Computed values

1. HfNb5C6 in C2/m: r²SCAN calculated Eg 0.00 eV